{"compound": "NiAl5", "space_group": "P4/mmm", "system": "(110) surface plane, thickness t = 5.9 Å", "method": "HSE06", "remark": "doubtful: it includes the strain energy of another functional's geometry", "γ_surf [J/m²]": 1.26}
{"compound": "Ca2BiO4", "space_group": "Fd-3m", "system": "neutral bismuth vacancy (VBi), 56-atom simulation cell, with respect to the elemental phases", "method": "mBEEF", "remark": "doubtful: it includes the strain energy of another functional's geometry", "formation energy [eV]": 6.23}
{"compound": "Y2PdGa7", "space_group": "P-4m2", "system": "Al substituting for Ga (site 2 of 5), 1 in 28", "method": "r²SCAN+rVV10+SOC", "density of electronic states g(E) within roughly 0.4 eV on either side of the Fermi level [states/eV per atom]": 0.283}
{"compound": "LaIrGe2", "system": "film with its surfaces parallel to the (001) planes, thickness ≈ 9 Å, Ni substituted for the outermost Ir", "method": "r2SCAN", "density of electronic states g(E) within roughly 0.2 eV on either side of the Fermi level [states/eV per atom]": 0.472}
{"compound": "Fr2RbSb", "space_group": "P63/mmc", "method": "PET-MAD-S 1.6 (machine-learned potential)", "volume per atom [Å³/atom]": 53.3}
{"compound": "LaNiCu2", "space_group": "P63/mmc", "method": "r2SCAN", "lattice constant a [Å]": 4.151, "length of lattice vector c [Å]": 9.654}
{"compound": "Y3VO7", "space_group": "C2221", "system": "neutral oxygen vacancy (Vac_O) (site 1 of 5), cell size N_atoms = 44", "method": "r²SCAN+rVV10", "calculated electronic gap between occupied and empty levels [eV]": 0.400}
{"compound": "MgGaAs", "space_group": "C2", "system": "(001) surface plane, thickness t = 7.5 Å", "method": "rVV10", "γ_surf [J/m²]": 0.42}
{"compound": "Zr2Ti3Ir", "space_group": "R-3m", "method": "r²SCAN+D3(BJ)", "density of electronic states g(E) within roughly 0.4 eV on either side of the Fermi level [states/eV per atom]": 1.076}
{"compound": "CsLiSnCl6", "space_group": "P312", "method": "r2SCAN", "me* [m0]": 1.23}
{"compound": "SnZnO2", "space_group": "Pm", "system": "(010) surface, 15.3 Å film", "method": "HSE06", "calculated minimum direct band gap [eV]": 2.159}
{"compound": "YNi2In", "space_group": "P63/mmc", "system": "(10-10) surface plane, thickness t = 7.5 Å", "method": "MACE-MPA-0 (machine-learned potential)", "γ_surf [J/m²]": 1.41}
{"compound": "Y10Ga3Bi3", "space_group": "P-62m", "system": "neutral argon in an interstitial position (Ar_i), 32-atom simulation cell, with respect to the elemental phases", "method": "PBEsol", "formation energy [eV]": 2.30}
{"compound": "Ca2MgS3", "space_group": "Immm", "system": "(100) surface plane, thickness t = 11.6 Å", "method": "rMS-RPBEl", "VBM depth below vacuum [eV]": 4.50}
{"compound": "CuPbAsS3", "space_group": "Pmn21", "measured": "band gap = 1.33 eV (295 K)", "method": "r²SCAN+rVV10", "calculated width of the largest electronic gap close to EF [eV]": 1.021, "calculated electronic gap between occupied and empty levels [eV]": 1.021}
{"compound": "Ti3Ni4As4", "space_group": "I-42m", "system": "substitutional germanium on the arsenic site (GeAs) (site 2 of 2), 1/12 substitution", "method": "r²SCAN+rVV10", "remark": "doubtful: it includes the strain energy of another functional's geometry", "substitution energy [eV]": 1.07}